- reaction Ru(EtCp)(dmpd)(g) + 14 NH3(g) → Ru(s) + 14 HCN(g) + 24 H2(g), dmpd: 2,4-dimethylpentadienyl: ωB97M-V with measured sublimation enthalpies (remark: this method missed its lab check) ΔH_298K for the reaction 26.07 eV
- the reaction H2* + O* → OH* + H* on Mo(110) precovered with 10.7 O per nm², 1.12 nm² cell: r²SCAN+rVV10//rev-vdW-DF2 (remark: not checked against measurements; the layer rearranges into a lower form than its reference; the layer has a lower arrangement that the search missed) reaction energy at infinite separation of the adsorbed species -0.23 eV
- underdense amorphous InGaZnO₄ of density 4.75 g/cm³, O atom (neighbours Zn at 2.03 Å (which has 5 O), In at 2.04 Å (4 O), In at 2.13 Å (5 O); 2.52 Å from the defect) at an O vacancy (charge +2; the missing O was bonded to 3 In; nearest metals In at 2.2 Å, In at 2.3 Å, In at 2.6 Å, Ga at 3.3 Å and Zn at 3.7 Å): HSE06 ΔSCF on r²SCAN geometries (remark: not checked against measurements; a learned potential made the glass; includes a lasting rearrangement of the glass; without the cell's charged background, about 0.2 eV higher per unit of positive charge) O 1s core-level shift (CLS) from the mean O binding energy in the pristine film 0.31 eV
- costibite cobalt antimony sulfide, crystal structure from r²SCAN, cell edges a, b, c in order of increasing length: PBEsol (remark: it has a gap, or nearly one, in some functional, so may be no metal) average carrier speed at the Fermi level 2.65 ×10⁵ m/s
- the gas-phase reaction Sn(iBu)4 → SnH(iBu)3 + Me2C=CH2: ωB97M-V//PBE0-D3(BJ) (remark: not checked against measurements) ΔH‡_298K for a single step 291.8 kJ mol⁻¹, one-step activation free energy at 298 K and 1 bar 294 kJ mol⁻¹, one-step activation free energy at 500 K and 1 bar 294 kJ mol⁻¹, one-step activation free energy at 700 K and 1 bar 294 kJ mol⁻¹
- gaseous IrI3, name: iridium triiodide: B2GP-PLYP-D3(BJ)//ωB97X-D3(BJ) (remark: not checked against measurements; a ground state's spin is unsure; probably a little low, as the bonds to iodine come out too short) vertical electron detachment energy of the anion 3.40 eV
- unsupported 6-cation-layer (001) slab cleaved from ferroelectric o-ZrO₂ (Pca21), bulk P ∥ c, 1×2 cell, 2 × [OH⁻(ads) on the +P face, H⁺(ads) on the −P face] + 2 Al_Zr + 1 V_O per 53 Å² cell, central layers doped: one-shot HSE06 on r²SCAN+rVV10 orbitals and geometries (remark: not checked against measurements; the doped film is only metastable) solution energy E_sol with respect to α-alumina and monoclinic ZrO₂ 0.897 eV per Al
- the gas-phase dissociative ionization e⁻ + C4H2 → CHCCC + H⁺ + 2 e⁻, parent molecule: butadiyne: r²SCAN-D4//ωB97X-D3(BJ) reaction threshold energy from thermochemistry at 0 K 18.99 eV
- the gas-phase dissociative electron attachment e⁻ + HfCp2F → HfCp2⁻ + F: PBE0-D3(BJ)//ωB97X-D3(BJ) (remark: not checked against measurements) reaction threshold energy from thermochemistry at 0 K 6.35 eV
- amorphous SiO2 with 4.1 OH per nm², carrying the product of O-H* + Mo(PhEt)2 → O-Mo(PhEt)(PhEt·H)*, reaction Mo(PhEt)(PhEt·H)* + H2 → Mo(PhEt·H)(H2)* + PhEt (with the co-reactant's H-H bond parted), 1.45 nm² cell: HSE06-D3(BJ)//r²SCAN+rVV10 (remark: not checked against measurements; a structure isn't fully relaxed; one patch of a glass that a learned potential made; the precursor's own reaction is doubtful; the slab has a lower form) overall reaction energy, separated reactants to separated products 2.21 eV
- heavily doped InGaZnO₄ (R3m) in which 1.4×10²¹ titanium atoms per cm³ replace 11.1% of the zinc atoms, crystalline, Ga and Zn in distinct layers, ordered neutral dopants, lattice constants fixed at pristine r2SCAN values, SOC neglected: TASK on r²SCAN geometries (remark: not checked against measurements) mean energy of the minority-spin Ti d level in the conduction band (above the valence band edge) 5.59 eV, bottom of the minority-spin Ti d level in the conduction band (above the valence band edge) 5.56 eV, top of the minority-spin Ti d level in the conduction band (above the valence band edge) 5.74 eV, electron filling of the minority-spin titanium d level within the conduction band 0.0 %, share on Ti of the minority-spin Ti d level in the conduction band 78 %
- free-standing (011) slab of monoclinic (P21/c) ZrO₂ with 8 cation layers, biaxial strain ε = +1.5%, bare surfaces: r²SCAN+rVV10 (remark: not checked against measurements) mean effective coordination number CN_eff for cation plane 1 from the top surface and its counterpart from the bottom surface 5.1, mean effective coordination number CN_eff for cation plane 2 from the top surface and its counterpart from the bottom surface 6.4, mean effective coordination number CN_eff for cation plane 3 from the top surface and its counterpart from the bottom surface 6.7, mean effective coordination number CN_eff for cation plane 4 from the top surface and its counterpart from the bottom surface 6.7